Calculated properties

| compound | case | functional | result |
|---|---|---|---|
| intermediate in the aqueous cleavage of the Si-F bond of SiH(SiH3)2-F (a cluster model of silicon after a halogen's etch) by water | 3 further explicit waters, in pure water, associative path; at this point: adduct | ωB97M-V/SMD//B3LYP-D4 | WBI(Si–F_leaving) 0.41; IAO net charge q(Si) of the central atom 0.77 e; intrinsic atomic orbital (IAO) charge of the departing fluorine -0.69 e; new-bond Si–O Wiberg index 0.42 |
| third transition state in the aqueous cleavage of the Si-F bond of Si(OSiH3)3-F (a cluster model of fluorinated SiO2) by water (helped by H3PO4) | 3 further explicit waters, etchant at 1 mol/L, associative path; at this point: Si-F breaks and H transfer | ωB97M-V/SMD//B3LYP-D4 | WBI(Si–F_leaving) 0.24; IAO net charge q(Si) of the central atom 1.90 e; intrinsic atomic orbital (IAO) charge of the departing fluorine -0.61 e |
| third transition state in the aqueous cleavage of the Si-F bond of Si(OH)3-F by water (helped by NH3) | 3 further explicit waters, etchant at 1 mol/L, associative path; at this point: Si-F breaks | ωB97M-V/SMD//B3LYP-D4 | WBI(Si–F_leaving) 0.18; IAO net charge q(Si) of the central atom 1.92 e; intrinsic atomic orbital (IAO) charge of the departing fluorine -0.72 e |
| aqueous Si(OSiH3)(OH)2-F | before any attack on the bond shown by the dash | ωB97M-V/SMD//B3LYP-D4 | WBI(Si–F_leaving) 0.62; IAO net charge q(Si) of the central atom 2.03 e; intrinsic atomic orbital (IAO) charge of the departing fluorine -0.59 e; highest occupied orbital eigenvalue εH -11.373 eV; E(LUMO) (may correspond to a diffuse state) 0.613 eV |
| the third intermediate in the aqueous cleavage of the Si-F bond of Si(OSiH3)3-F (a cluster model of fluorinated SiO2) by water | 3 further explicit waters, in pure water, associative path; at this point: adduct | ωB97M-V/SMD//B3LYP-D4 | WBI(Si–F_leaving) 0.46; IAO net charge q(Si) of the central atom 1.90 e; intrinsic atomic orbital (IAO) charge of the departing fluorine -0.63 e |
| fourth transition state in the aqueous cleavage of the Si-F bond of SiF3-F by HO2⁻ (keeping its O-O bond) | 3 further explicit waters, etchant at 1 mol/L, associative path; at this point: Si-F breaks and 3 H transfers | ωB97M-V/SMD//B3LYP-D4 | WBI(Si–F_leaving) 0.19; IAO net charge q(Si) of the central atom 1.96 e; intrinsic atomic orbital (IAO) charge of the departing fluorine -0.55 e |
| third transition state in the aqueous cleavage of the Si-F bond of SiH2(SiH3)-F (a cluster model of silicon after a halogen's etch) by water | 3 further explicit waters, in pure water, associative path; at this point: Si-F breaks and 2 H transfers | ωB97M-V/SMD//B3LYP-D4 | WBI(Si–F_leaving) 0.29; IAO net charge q(Si) of the central atom 0.89 e; intrinsic atomic orbital (IAO) charge of the departing fluorine -0.66 e |
| second intermediate in the aqueous cleavage of the Si-F bond of Si(OH)F2-F by water (helped by HF) | 3 further explicit waters, etchant at 1 mol/L, associative path; at this point: adduct | ωB97M-V/SMD//B3LYP-D4 | WBI(Si–F_leaving) 0.60; IAO net charge q(Si) of the central atom 2.02 e; intrinsic atomic orbital (IAO) charge of the departing fluorine -0.60 e |
| first intermediate in the aqueous cleavage of the Si-F bond of Si(OH)3-F by water (helped by H3PO4) | 3 further explicit waters, etchant at 1 mol/L, associative path; at this point: adduct | ωB97M-V/SMD//B3LYP-D4 | WBI(Si–F_leaving) 0.53; IAO net charge q(Si) of the central atom 1.94 e; intrinsic atomic orbital (IAO) charge of the departing fluorine -0.64 e |
| water-solvated Si(SiH₃)₃-F | initial state, bond at the dash not yet attacked | ωB97M-V/SMD//B3LYP-D4 | WBI(Si–F_leaving) 0.59; IAO net charge q(Si) of the central atom 0.55 e; intrinsic atomic orbital (IAO) charge of the departing fluorine -0.59 e; highest occupied orbital eigenvalue εH -9.659 eV; E(LUMO) (may correspond to a diffuse state) 0.557 eV |
| second intermediate in the aqueous cleavage of the Si-F bond of Si(OSiH3)2(OH)-F (a cluster model of fluorinated SiO2) by water (helped by HF) | 3 further explicit waters, etchant at 1 mol/L, associative path; at this point: adduct | ωB97M-V/SMD//B3LYP-D4 | WBI(Si–F_leaving) 0.48; IAO net charge q(Si) of the central atom 1.91 e; intrinsic atomic orbital (IAO) charge of the departing fluorine -0.65 e |
| second transition state in the aqueous cleavage of the Si-F bond of Si(SiH3)3-F (a cluster model of silicon after a halogen's etch) by OH⁻ | no further explicit waters, etchant at 1 mol/L, associative path; at this point: Si-F breaks | ωB97M-V/SMD//B3LYP-D4 | WBI(Si–F_leaving) 0.12; IAO net charge q(Si) of the central atom 0.61 e; intrinsic atomic orbital (IAO) charge of the departing fluorine -0.80 e |